DFT results

LiAg3 (#139) by DFT-PBEsol => V/N 16.0 A^3/atom
Sb3AlP4 (#25) by MACE-MPA-0 (machine-learned potential) => V/N 22.8 A^3/atom
InGaAlAs3 (#6), periodic 1/1 multilayer by HSE06@PBE => calculated band-gap energy 1.15 eV
CeYCu4Si2Ge2 (#99), periodic 1/1 multilayer by SevenNet-l3i5 (machine-learned potential) => formation enthalpy -0.55 eV/atom